Simulation summary

cubic strontium difluoride [Fm-3m], under an applied pressure of 10 GPa / PBEsol (remark: doubtful) / hole effective mass (harmonic mean over directions): 1.946 m₀
ordered Sc0.5Al0.5N [P-4m2] / LDA / hole effective mass (harmonic mean over directions): 1.770 m₀
Pb3BaSe4 [Pm-3m] / WC / hole effective mass (harmonic mean over directions): 0.138 m₀
NaInO2 [P63/mmc] / PBEsol (remark: doubtful) / hole effective mass (harmonic mean over directions): 1.954 m₀
zinc-blende ZnS [F-43m], -1.5% (001) biaxial strain / LDA / hole effective mass (harmonic mean over directions): 0.348 m₀ / elastic strain energy: 3.116 meV atom⁻¹ [measured: unstrained ZnS (zincblende, F-43m): hole mass 0.59 m_e (300 K)]
GaAlN2 [P3m1], -1% biaxial strain in the (11-20) plane / PBE+D3 / hole effective mass (harmonic mean over directions): 0.671 m₀ / elastic strain energy: 2.778 meV atom⁻¹ / mean biaxial stress (tension positive): -3.971 GPa
ZB indium(III) phosphide, +3% strain applied along the [001] axis / SCAN / hole effective mass (harmonic mean over directions): 0.146 m₀ / elastic strain energy: 4.777 meV atom⁻¹ / σ (uniaxial, tension positive): 2.122 GPa [measured: unstrained InP (F-43m): hole mass 0.4 m_e (averaged)]
NaAsCO [R3m] / r2SCAN / hole effective mass (harmonic mean over directions): 1.464 m₀
calcite calcium carbonate / MS2 / hole effective mass (harmonic mean over directions): 2.743 m₀
zinc silicon nitride [P3m1], +2% (10-10) biaxial strain / LDA / hole effective mass (harmonic mean over directions): 0.618 m₀
K2NiF4-type Cs2CdCl4 [I4/mmm] / r2SCAN (remark: doubtful) / hole effective mass (harmonic mean over directions): 0.854 m₀
half-Heusler ScNiSb [F-43m] / PBEsol (remark: doubtful: the gap is so narrow that the bands may be inverted) / hole effective mass (harmonic mean over directions): 0.354 m₀
PbCdSe2 [P-4m2] / PBEsol / hole effective mass (harmonic mean over directions): 0.639 m₀
TaNaN2 [R-3m], -0.8% (11-20) biaxial strain / r2SCAN / hole effective mass (harmonic mean over directions): 0.361 m₀ / elastic strain energy: 1.722 meV atom⁻¹ / mean biaxial stress (tension positive): -2.844 GPa
B1 caesium fluoride, under an applied pressure of 6 GPa / GLLB-SC / hole effective mass (harmonic mean over directions): 0.869 m₀
BeZnS2 [P3m1], +3% uniaxial strain along [0001] / PBEsol / hole effective mass (harmonic mean over directions): 0.527 m₀ / elastic strain energy: 7.541 meV atom⁻¹ / σ (uniaxial, tension positive): 4.944 GPa
wurtzite ZnO [P63mc], +1.2% biaxial strain in the (0001) plane / LDA / hole effective mass (harmonic mean over directions): 0.433 m₀ / elastic strain energy: 2.156 meV atom⁻¹ / mean biaxial stress (tension positive): 2.746 GPa [measured: unstrained ZnO (wurtzite, P63mc): hole mass 0.59 m_e]
rutile stannic oxide [P42/mnm] / GLLB-SC / hole effective mass (harmonic mean over directions): 1.731 m₀
spinel magnesium orthogermanate / LDA / hole effective mass (harmonic mean over directions): 0.898 m₀
ordered TlIn0.5Ga0.5Se2 [I-42m] / rev-vdW-DF2 / hole effective mass (harmonic mean over directions): 0.450 m₀
ordered AlAs0.5Sb0.5 [P-4m2], +1.5% (001) biaxial strain / PBE / hole effective mass (harmonic mean over directions): 0.176 m₀
BN [F-43m], at 2 GPa / LDA / hole effective mass (harmonic mean over directions): 0.523 m₀
AlGa2BN4 [P-42m] / rev-vdW-DF2 / hole effective mass (harmonic mean over directions): 0.600 m₀
zinc-blende carborundum, +1% strain applied along the [110] axis / GFN1-xTB (tight binding) / hole effective mass (harmonic mean over directions): 0.724 m₀ / elastic strain energy: 1.221 meV atom⁻¹ / σ (uniaxial, tension positive): 3.464 GPa [measured: unstrained SiC (3C, F-43m): hole mass 0.45 m_e]